With r2SCAN with spin–orbit coupling, we obtain for tetragonal Sr$_{4}$PbCl$_{10}$ (#87) a valence spin splitting of 0.00 meV, a valence spin splitting coefficient α of 0.00 eV Å, a conduction spin splitting of 0.00 meV and a conduction spin splitting coefficient α of 0.00 eV Å.

With r2SCAN with spin–orbit coupling, we obtain for orthorhombic K$_{2}$Ag$_{2}$TiS$_{4}$ (#21) a valence spin splitting of 12 meV and a conduction spin splitting of 0.00 meV.

With r2SCAN with spin–orbit coupling, we obtain for C10H7ClO (Pna21) a valence spin splitting of 0.00 meV and a conduction spin splitting of 0.00 meV.

Calculations on triclinic C$_{15}$H$_{19}$ClO$_{3}$ (#2) with r2SCAN with spin–orbit coupling yield a valence spin splitting of 0.00 meV, a valence spin splitting coefficient α of 0.00 eV Å, a conduction spin splitting of 0.00 meV and a conduction spin splitting coefficient α of 0.00 eV Å.

With r2SCAN with spin–orbit coupling, we obtain for triclinic HgPSe$_{2}$S (#2) a valence spin splitting of 0.00 meV, a valence spin splitting coefficient α of 0.00 eV Å, a conduction spin splitting of 0.00 meV and a conduction spin splitting coefficient α of 0.00 eV Å.

Calculations on tetragonal Ba$_{2}$PoO$_{4}$ (#139) with r2SCAN with spin–orbit coupling yield a valence spin splitting of 0.00 meV, a valence spin splitting coefficient α of 0.00 eV Å, a conduction spin splitting of 0.00 meV and a conduction spin splitting coefficient α of 0.00 eV Å.

With r2SCAN with spin–orbit coupling, we obtain for KF3 (P212121) a valence spin splitting of 0.00 meV and a conduction spin splitting of 0.00 meV.

With r2SCAN with spin–orbit coupling, we obtain for rhombohedral CsTl$_{2}$AcCl$_{6}$ (#146) a valence spin splitting of 1 meV, a valence spin splitting coefficient α of 0.06 eV Å, a conduction spin splitting of 180 meV and a conduction spin splitting coefficient α of 0.78 eV Å.